Calculated properties

| formula | symmetry | case | theory | remark | formation energy [eV/atom] |
|---|---|---|---|---|---|
| Sn2Si3Ge5 | Imm2 | - | r2SCAN | - | 0.05 |
| Hf6S10TeSe | - | ultrathin sheet | PET-MAD-S 1.6 (machine-learned potential) | - | -1.72 |
| Ga5AlP2NAs3 | Pm | - | PBE | doubtful: it includes the strain energy of another functional's geometry | -0.26 |
| Hf3P2S3 | P-62m | - | revPBE | - | -1.07 |
| CsCrAsPTe7 | P1 | - | SCAN | doubtful: it includes the strain energy of another functional's geometry | -0.22 |
| SnTiO4 | Pmmm | - | PW91 | doubtful: it includes the strain energy of another functional's geometry | -2.33 |
| Y3ScPt4Bi4 | P-43m | - | PET-OMat-S (machine-learned potential) | - | -0.98 |
| La2ScInO6 | P2_1/c | - | r2SCAN | doubtful: it includes the strain energy of another functional's geometry | -3.37 |